First-principles data

According to r2SCAN ΔSCF on r2SCAN+rVV10 geometries, an O atom (in C5O5W; bonded to C, and to Hf of the surface; one of 2 alike) of the adsorbed product of the step W(CO)6 → W(CO)5* + CO on hydroxylated monoclinic HfO2(-111), with 2.3 terminal OH and 2.3 bridging OH per nm² (coverage 0.76 per nm²) (remark: its lab check passed, but had no case like this; the product may have lower forms) has an O 1s binding energy (referenced to the vacuum level of the adsorbate-free surface, calibrated to one measured line) of 538.31 eV, a XPS chemical shift of O 1s from the substrate component of 3.11 eV, an initial-state contribution to the O 1s core-level shift relative to the substrate peak of 2.69 eV and an O 1s final-state shift vs. the substrate line of 0.42 eV.